At the HSE06 level, NbPdSi in Pnma shows a density of states within about 0.4 eV of the Fermi level of 0.426 states/eV per atom.
According to r²SCAN, a neutral missing titanium atom in lanthanum titanium aluminum germanide LaTiAlGe2 in I-4m2, no. 119 (25 atoms/cell) has a density of states within about 0.4 eV of the Fermi level of 0.602 states/eV per atom.
According to r²SCAN, a neutral missing yttrium atom (next to 2 Al and 6 Zn) in intermetallic Y4Zn3Al in Pmmm, no. 47 (32 atoms/cell) has a density of states within about 0.4 eV of the Fermi level of 0.700 states/eV per atom.
At the HSE06 level, a thallium dopant on an aluminum site in intermetallic Sr2Pd4Zn3Al in P-4m2, no. 115 (1 of 4 replaced) shows a density of states within about 0.4 eV of the Fermi level of 0.344 states/eV per atom.
According to r²SCAN, a lithium dopant on a silver site in intermetallic LaRhAgGa2 in Cmme, no. 67 (1 of 6 replaced) has a density of states within about 0.4 eV of the Fermi level of 0.506 states/eV per atom.
At the HSE06 level, a neutral native nickel interstitial in nickel zinc arsenide NiZnAs in P4/nmm, no. 129 (24 atoms/cell) shows a density of states within about 0.4 eV of the Fermi level of 0.302 states/eV per atom.
At the HSE06 level, a lead dopant on an aluminum site in aluminum carbide Al2C in P6_3/mmc, no. 194 (1 of 36 replaced) shows a density of states within about 0.4 eV of the Fermi level of 0.108 states/eV per atom.
At the HSE06 level, a nickel dopant on a platinum site in fluorite-type Sn2Pt (1 of 8 replaced) shows a density of states within about 0.4 eV of the Fermi level of 0.299 states/eV per atom.
At the PBEsol level, Sc5GeTe5 in C2/m, no. 12 shows a density of states within about 0.4 eV of the Fermi level of 0.294 states/eV per atom, a shear modulus (Hill average) of 38.23 GPa, a Young's modulus (Hill average) of 94.14 GPa, a Poisson's ratio (Hill average) of 0.231, a longitudinal speed of sound in a polycrystal of 4.433 km/s and a transverse speed of sound in a polycrystal of 2.621 km/s.
According to HISS, an yttrium dopant on a calcium site (next to 10 Ag and 8 Zn) in intermetallic Ca2Ag5Zn5 in Pmmm, no. 47 (1 of 4 replaced) has a density of states within about 0.4 eV of the Fermi level of 0.375 states/eV per atom.
According to PBEsol, a neutral missing zirconium atom (site 1 of 2) in zirconium chromium nitride Zr3Cr2N5 in C2/m, no. 12 (30 atoms/cell) has a density of states within about 0.4 eV of the Fermi level of 0.217 states/eV per atom, a spin polarisation near the Fermi level of -44.92 %, a net spin moment of the cell of 13.01 μB and a largest spin moment on one atom of 2.151 μB.
At the PBEsol level, the neutral carbon interstitial in intermetallic Au2Cu2Sn3Bi in P3m1, no. 156 (32 atoms/cell) shows a density of states within about 0.4 eV of the Fermi level of 0.392 states/eV per atom.
According to LDA, the ytterbium silver germanide YbAgGe in P-62m, no. 189 has a density of states within about 0.4 eV of the Fermi level of 0.541 states/eV per atom.
At the HSE06 level, a zirconium dopant on a niobium site in scandium niobium silicide Sc2NbSi2 in P4/mbm, no. 127 (1 of 6 replaced) shows a density of states within about 0.4 eV of the Fermi level of 0.576 states/eV per atom.
According to HSE06, a neutral H interstitial in TiNb2Cu in P4mm (32-atom cell) has a density of states within about 0.4 eV of the Fermi level of 0.734 states/eV per atom.
At the r²SCAN level, Ag substituting for Mn in MnFe3Co3Pt in P4mm (1 in 4) (remark: not the ground state) shows a density of states within about 0.4 eV of the Fermi level of 0.812 states/eV per atom, a spin polarisation near the Fermi level of -61.96 %, a net spin moment of the cell of 66.47 μB and a largest spin moment on one atom of 3.551 μB.
At the r²SCAN level, the yttrium ruthenium iridium silicide YRuIrSi2 in I-4m2, no. 119 shows a density of states within about 0.4 eV of the Fermi level of 0.320 states/eV per atom.
According to LAK, a niobium dopant on a hafnium site in hafnium ruthenium germanide Hf4Ru7Ge6 in Im-3m, no. 229 (1 of 8 replaced) has a density of states within about 0.4 eV of the Fermi level of 0.454 states/eV per atom.
At the PBEsol level, a cadmium dopant on a magnesium site in intermetallic Mg2AuAg in Fm-3m, no. 225 (1 of 16 replaced) shows a density of states within about 0.4 eV of the Fermi level of 0.272 states/eV per atom.
At the optB88-vdW level, a phosphorus dopant on an oxygen site (site 4 of 8) in hafnium tantalum titanium oxide HfTa2TiO8 in Cm, no. 8 (1 of 24 replaced) shows a density of states within about 0.4 eV of the Fermi level of 0.226 states/eV per atom.
According to HSE06, B8 AlP has a density of states within about 0.4 eV of the Fermi level of 0.124 states/eV per atom.
At the PBEsol level, intermetallic Y3Pt2Ni in P2_1/m, no. 11 shows a density of states within about 0.4 eV of the Fermi level of 0.643 states/eV per atom, a shear modulus (Hill average) of 31.41 GPa, a Young's modulus (Hill average) of 85.40 GPa, a Poisson's ratio (Hill average) of 0.360, a longitudinal speed of sound in a polycrystal of 3.885 km/s and a transverse speed of sound in a polycrystal of 1.819 km/s.
At the PBEsol level, intermetallic Hf6CoPt in Pm-3, no. 200 shows a density of states within about 0.4 eV of the Fermi level of 1.167 states/eV per atom and an energy of mixing from Hf3Pt and Hf3Co in the Pm-3n structure of 4.258 meV/atom.
According to PBEsol, the potassium tantalum iron oxide K3Ta2FeO9 in P-3m1, no. 164 has a density of states within about 0.4 eV of the Fermi level of 0.228 states/eV per atom, a spin polarisation near the Fermi level of -51.71 % and a largest spin moment on one atom of 2.088 μB.